Compound	Symmetry	Theory	Result
Ti4ZrFe5	P4/mmm	PBEsol	mass density 7.163 g/cc; avg. NN distance rNN 2.547 angstrom; cell parameter a 2.958 angstrom; c 14.88 angstrom; mean distance between the titanium site and the 8 closest atoms 2.542 angstrom
Sn4NO	I4_1md, #109	PBEsol	mass density 6.439 g/cc; avg. NN distance rNN 2.256 angstrom; cell parameter a 9.188 angstrom; c 6.169 angstrom; mean distance between the tin site and the 3 closest atoms 2.491 angstrom